Q: What does HSE06+rVV10 on r2SCAN+rVV10 geometries give for one Nb atom on free-standing monolayer 1T-HfSe2 with two Se vacancies, one in each face and as close as they can be (where it lands, in a periodic sheet of 46 atoms) (remark: the spin state depends on the k-mesh)?
A: The E_HOMO vs. vacuum level on the side with the atom is -4.76 eV and the lowest unoccupied level relative to vacuum on the atom side is -4.47 eV.

Task: estimate the HSE06+rVV10 on r2SCAN+rVV10 geometries result for one V atom on suspended single-layer 1H-WSe2 with a vacancy cluster of one W plus three nearest-neighbour Se atoms, cut from the top face (at the site where it settles coming from above, 77 atoms per repeat unit of the sheet).
Answer: E_HOMO vs. vacuum level on the side with the atom -5.56 eV and lowest unoccupied level relative to vacuum on the atom side -4.77 eV